First-principles data

hexagonal TlCdCe (P6$_{3}$/mmc, #194) by PBEsol → plasma energy (carriers by spin, each) 1.5 eV, states at Fermi level (carriers by spin, each) 1.66 per eV per atom, electron phonon coupling lambda (carriers by spin, each) 0.32, transport electron phonon coupling (carriers by spin, each) 0.68
ZrTa2N (P4/nmm) by r²SCAN → plasma energy (a) 5.0 eV, plasma energy (c) 3.9 eV
trigonal Al$_{2}$YSi$_{2}$ (P$\bar{3}$m1, #164) by r²SCAN → plasma energy 4.7 eV, root mean square Fermi speed 0.75 ×10⁶ m/s, states of both spins at Fermi level 0.31 per eV per atom, electron phonon coupling lambda 0.28, transport electron phonon coupling 0.31, phonon energy below which half of the transport coupling lies 21 meV
AlB2-type YB$_{2}$ by r²SCAN → plasma energy 5.2 eV, root mean square Fermi speed 0.67 ×10⁶ m/s, states of both spins at Fermi level 0.28 per eV per atom, electron phonon coupling lambda 0.41, transport electron phonon coupling 0.47, phonon energy below which half of the transport coupling lies 47 meV
hexagonal GaPtZr (P$\bar{6}$2c, #190) by r²SCAN → plasma energy 1.9 eV, root mean square Fermi speed 0.25 ×10⁶ m/s, coupling weighted logarithmic mean phonon energy 12 meV, coupling weighted root mean square phonon energy 15 meV, lambda times mean square phonon energy 110 meV², phonon energy below which half of lambda lies 12 meV
hexagonal Zn$_{3}$PdRh$_{2}$Zr$_{3}$ (P$\bar{6}$2m, #189) by r²SCAN → plasma energy 3.5 eV, root mean square Fermi speed 0.34 ×10⁶ m/s, coupling weighted logarithmic mean phonon energy 12 meV, coupling weighted root mean square phonon energy 15 meV, lambda times mean square phonon energy 160 meV², phonon energy below which half of lambda lies 14 meV
tetragonal SnZn$_{2}$Hf (P4/mmm, #123) by r²SCAN → plasma energy (a) 6.0 eV, plasma energy (c) 5.8 eV
ZrCo2Si2 (I4/mmm) by r²SCAN → plasma energy 4.4 eV, root mean square Fermi speed 0.49 ×10⁶ m/s, states of both spins at Fermi level 0.41 per eV per atom, electron phonon coupling lambda 0.21, transport electron phonon coupling 0.23, phonon energy below which half of the transport coupling lies 21 meV
hexagonal In$_{3}$Pt$_{2}$NiLa$_{3}$ (P$\bar{6}$2m, #189) by PBEsol with spin–orbit coupling → plasma energy 3.0 eV, root mean square Fermi speed 0.29 ×10⁶ m/s, states of both spins at Fermi level 0.94 per eV per atom, electron phonon coupling lambda 0.60, transport electron phonon coupling 0.64, phonon energy below which half of the transport coupling lies 11 meV
tetragonal PdSmSb$_{2}$ (P4/nmm, #129) by r²SCAN → plasma energy (a) 4.9 eV, plasma energy (c) 2.5 eV
orthorhombic Sc$_{3}$Se$_{4}$ (Cmmm, #65) by r²SCAN → plasma energy (a) 3.5 eV, plasma energy (b) 3.1 eV, plasma energy (c) 3.6 eV
orthorhombic PdMgEu (Pnma, #62) by PBEsol → plasma energy (carriers by spin, majority) 2.0 eV, states at Fermi level (carriers by spin, majority) 0.49 per eV per atom, electron phonon coupling lambda (carriers by spin, majority) 0.14, transport electron phonon coupling (carriers by spin, majority) 0.15, plasma energy (carriers by spin, minority) 2.7 eV, states at Fermi level (carriers by spin, minority) 0.19 per eV per atom